First-principles data

tetragonal Co3Hf2Y (space group P4/mmm)
functional: LDA
remark: doubtful
density of states N(E) averaged over approximately E_F ± 0.2 eV: 1.031 states/eV per atom
maximum atom-resolved spin moment: 0.000 μ_B